Boltzmann equation in PET-MAD, on a structure that the potential relaxed and DFT didn't predicts that Zr3O4S2 (I4/mmm, No. 139) (temperature: 300) has an average lattice thermal conductivity at 300 K from the Boltzmann transport equation with a machine-learned potential of 9.95 W/mK, a lattice thermal conductivity (LTC) along the highest-LTC direction, MLFF-based BTE, 300 K of 12.21 W/mK, a phonon thermal conductivity κph in the direction where it is lowest, from the Boltzmann equation with an ML potential at 300 K of 5.42 W/mK, a κph anisotropy ratio (max/min, 300 K, MLFF + BTE) of 2.25, a directionally averaged lattice thermal conductivity κL of the isotopically pure crystal at 300 K from the phonon BTE with an ML potential of 10.09 W/mK and an average phonon linewidth as a percentage of frequency at 300 K from a BTE calculation with a machine learning potential (MLP) of 1.97 %.

Boltzmann equation in PET-MAD, on a structure that the potential relaxed and DFT didn't gives Cs2CdTe2 (Ibam) (temperature: 300) an average lattice thermal conductivity at 300 K from the Boltzmann transport equation with a machine-learned potential of 0.51 W/mK, a lattice thermal conductivity (LTC) along the highest-LTC direction, MLFF-based BTE, 300 K of 0.72 W/mK, a phonon thermal conductivity κph in the direction where it is lowest, from the Boltzmann equation with an ML potential at 300 K of 0.34 W/mK, a κph anisotropy ratio (max/min, 300 K, MLFF + BTE) of 2.08, a directionally averaged lattice thermal conductivity κL of the isotopically pure crystal at 300 K from the phonon BTE with an ML potential of 0.51 W/mK and an average phonon linewidth as a percentage of frequency at 300 K from a BTE calculation with a machine learning potential (MLP) of 4.14 %.

Boltzmann equation in PET-MAD, on a structure that the potential relaxed and DFT didn't predicts that Be3PdTe2Se2 (P42/mmc, No. 131) (temperature: 300) has an average lattice thermal conductivity at 300 K from the Boltzmann transport equation with a machine-learned potential of 14.38 W/mK, a lattice thermal conductivity (LTC) along the highest-LTC direction, MLFF-based BTE, 300 K of 19.04 W/mK, a phonon thermal conductivity κph in the direction where it is lowest, from the Boltzmann equation with an ML potential at 300 K of 5.08 W/mK, a κph anisotropy ratio (max/min, 300 K, MLFF + BTE) of 3.75, a directionally averaged lattice thermal conductivity κL of the isotopically pure crystal at 300 K from the phonon BTE with an ML potential of 16.47 W/mK and an average phonon linewidth as a percentage of frequency at 300 K from a BTE calculation with a machine learning potential (MLP) of 0.87 %.

Boltzmann equation in PET-OMat, on a structure that the potential relaxed and DFT didn't gives VOF (Pnma) (temperature: 300) an average lattice thermal conductivity at 300 K from the Boltzmann transport equation with a machine-learned potential of 10.43 W/mK, a lattice thermal conductivity (LTC) along the highest-LTC direction, MLFF-based BTE, 300 K of 19.58 W/mK, a phonon thermal conductivity κph in the direction where it is lowest, from the Boltzmann equation with an ML potential at 300 K of 5.65 W/mK, a κph anisotropy ratio (max/min, 300 K, MLFF + BTE) of 3.47, a directionally averaged lattice thermal conductivity κL of the isotopically pure crystal at 300 K from the phonon BTE with an ML potential of 10.43 W/mK and an average phonon linewidth as a percentage of frequency at 300 K from a BTE calculation with a machine learning potential (MLP) of 1.67 %.

Boltzmann equation in PET-MAD, on a structure that the potential relaxed and DFT didn't predicts that AgAl3Sb2Te2 (Pmc21) (temperature: 300) has an average lattice thermal conductivity at 300 K from the Boltzmann transport equation with a machine-learned potential of 3.91 W/mK, a lattice thermal conductivity (LTC) along the highest-LTC direction, MLFF-based BTE, 300 K of 5.51 W/mK, a phonon thermal conductivity κph in the direction where it is lowest, from the Boltzmann equation with an ML potential at 300 K of 1.91 W/mK, a κph anisotropy ratio (max/min, 300 K, MLFF + BTE) of 2.88, a directionally averaged lattice thermal conductivity κL of the isotopically pure crystal at 300 K from the phonon BTE with an ML potential of 3.96 W/mK and an average phonon linewidth as a percentage of frequency at 300 K from a BTE calculation with a machine learning potential (MLP) of 1.08 %.

Boltzmann equation in PET-OMat, on a structure that the potential relaxed and DFT didn't gives Mg4NiO6 (P3112, No. 151) (temperature: 300) an average lattice thermal conductivity at 300 K from the Boltzmann transport equation with a machine-learned potential of 5.03 W/mK, a lattice thermal conductivity (LTC) along the highest-LTC direction, MLFF-based BTE, 300 K of 5.37 W/mK, a phonon thermal conductivity κph in the direction where it is lowest, from the Boltzmann equation with an ML potential at 300 K of 4.36 W/mK, a κph anisotropy ratio (max/min, 300 K, MLFF + BTE) of 1.23, a directionally averaged lattice thermal conductivity κL of the isotopically pure crystal at 300 K from the phonon BTE with an ML potential of 5.10 W/mK and an average phonon linewidth as a percentage of frequency at 300 K from a BTE calculation with a machine learning potential (MLP) of 1.54 %.

Boltzmann equation in PET-OMat, on a structure that the potential relaxed and DFT didn't predicts that ZnVO2 (P3m1, No. 156) (temperature: 300) has an average lattice thermal conductivity at 300 K from the Boltzmann transport equation with a machine-learned potential of 7.31 W/mK, a lattice thermal conductivity (LTC) along the highest-LTC direction, MLFF-based BTE, 300 K of 7.88 W/mK, a phonon thermal conductivity κph in the direction where it is lowest, from the Boltzmann equation with an ML potential at 300 K of 6.16 W/mK, a κph anisotropy ratio (max/min, 300 K, MLFF + BTE) of 1.28, a directionally averaged lattice thermal conductivity κL of the isotopically pure crystal at 300 K from the phonon BTE with an ML potential of 7.41 W/mK and an average phonon linewidth as a percentage of frequency at 300 K from a BTE calculation with a machine learning potential (MLP) of 3.52 %.

Boltzmann equation in PET-MAD, on a structure that the potential relaxed and DFT didn't gives TiSn3O8 (Immm, No. 71) (temperature: 300) an average lattice thermal conductivity at 300 K from the Boltzmann transport equation with a machine-learned potential of 21.17 W/mK, a lattice thermal conductivity (LTC) along the highest-LTC direction, MLFF-based BTE, 300 K of 27.45 W/mK, a phonon thermal conductivity κph in the direction where it is lowest, from the Boltzmann equation with an ML potential at 300 K of 16.15 W/mK, a κph anisotropy ratio (max/min, 300 K, MLFF + BTE) of 1.70, a directionally averaged lattice thermal conductivity κL of the isotopically pure crystal at 300 K from the phonon BTE with an ML potential of 21.76 W/mK and an average phonon linewidth as a percentage of frequency at 300 K from a BTE calculation with a machine learning potential (MLP) of 1.30 %.

Boltzmann equation in PET-MAD, on a structure that the potential relaxed and DFT didn't gives CaGa2O4 (P212121, No. 19) (temperature: 300) an average lattice thermal conductivity at 300 K from the Boltzmann transport equation with a machine-learned potential of 4.04 W/mK, a lattice thermal conductivity (LTC) along the highest-LTC direction, MLFF-based BTE, 300 K of 4.99 W/mK, a phonon thermal conductivity κph in the direction where it is lowest, from the Boltzmann equation with an ML potential at 300 K of 3.30 W/mK, a κph anisotropy ratio (max/min, 300 K, MLFF + BTE) of 1.51, a directionally averaged lattice thermal conductivity κL of the isotopically pure crystal at 300 K from the phonon BTE with an ML potential of 4.05 W/mK and an average phonon linewidth as a percentage of frequency at 300 K from a BTE calculation with a machine learning potential (MLP) of 2.20 %.

Boltzmann equation in PET-MAD, on a structure that the potential relaxed and DFT didn't predicts that LiMgCuSn (F-43m, No. 216) (temperature: 300) has an average lattice thermal conductivity at 300 K from the Boltzmann transport equation with a machine-learned potential of 3.45 W/mK, a lattice thermal conductivity (LTC) along the highest-LTC direction, MLFF-based BTE, 300 K of 3.45 W/mK, a phonon thermal conductivity κph in the direction where it is lowest, from the Boltzmann equation with an ML potential at 300 K of 3.45 W/mK, a κph anisotropy ratio (max/min, 300 K, MLFF + BTE) of 1.00, a directionally averaged lattice thermal conductivity κL of the isotopically pure crystal at 300 K from the phonon BTE with an ML potential of 3.50 W/mK and an average phonon linewidth as a percentage of frequency at 300 K from a BTE calculation with a machine learning potential (MLP) of 3.15 %.

Boltzmann equation in PET-OMat, on a structure that the potential relaxed and DFT didn't gives GaMoO3 (C2/m, No. 12) (temperature: 300) an average lattice thermal conductivity at 300 K from the Boltzmann transport equation with a machine-learned potential of 33.19 W/mK, a lattice thermal conductivity (LTC) along the highest-LTC direction, MLFF-based BTE, 300 K of 47.26 W/mK, a phonon thermal conductivity κph in the direction where it is lowest, from the Boltzmann equation with an ML potential at 300 K of 23.25 W/mK, a κph anisotropy ratio (max/min, 300 K, MLFF + BTE) of 2.03, a directionally averaged lattice thermal conductivity κL of the isotopically pure crystal at 300 K from the phonon BTE with an ML potential of 34.71 W/mK and an average phonon linewidth as a percentage of frequency at 300 K from a BTE calculation with a machine learning potential (MLP) of 0.60 %.

Boltzmann equation in PET-MAD, on a structure that the potential relaxed and DFT didn't predicts that BaCu6O4 (Pnna) (temperature: 300) has an average lattice thermal conductivity at 300 K from the Boltzmann transport equation with a machine-learned potential of 0.72 W/mK, a lattice thermal conductivity (LTC) along the highest-LTC direction, MLFF-based BTE, 300 K of 0.81 W/mK, a phonon thermal conductivity κph in the direction where it is lowest, from the Boltzmann equation with an ML potential at 300 K of 0.60 W/mK, a κph anisotropy ratio (max/min, 300 K, MLFF + BTE) of 1.35, a directionally averaged lattice thermal conductivity κL of the isotopically pure crystal at 300 K from the phonon BTE with an ML potential of 0.72 W/mK and an average phonon linewidth as a percentage of frequency at 300 K from a BTE calculation with a machine learning potential (MLP) of 5.28 %.